Simulation summary

According to r2SCAN, a neutral Ca-on-Au antisite (3-fold site) in Ca2Au3Sn2 (C2/m) (42-atom cell) has a density of states within about 0.4 eV of the Fermi energy of 0.318 states/eV per atom.
At the r2SCAN+D3(BJ)-ATM level, Cd3O2ZnZr8 (P1) shows a computed electronic band gap of 0.0 eV.
According to PET-OMat-S (machine-learned potential), AlRh5 (P4/mmm) has a formation energy from the elements of -0.3 eV per atom.
According to BLYP, a Cl-for-I substitution (ClI) (site 1 of 2) in CrCsI3 (Pbcn) (1 of 24 replaced) (remark: doubtful: it includes the strain energy of another functional's geometry) has a substitution energy E_sub of -1.0 eV.
At the rVV10 level, the (010) surface of Mg5SSe4 (Immm) (5.4 Å film) (remark: doubtful: it includes the strain energy of another functional's geometry) shows a surface energy per unit area of 0.4 J/m2.
According to PBEsol, Mg2Y3 (P4/mmm) has a volume of 28 Å^3/atom.
At the HSE06 level, S2Te3Zn5 (I-4m2) shows a computed widest DOS gap near the Fermi level E_F of 2.128 eV and a computed ε(lowest unoccupied) − ε(highest occupied) of 2.128 eV.
According to vdW-DF2, a (110) thin film of InLaMgSr (around 14 Å in thickness) has a computed electronic band gap of 0.0 eV.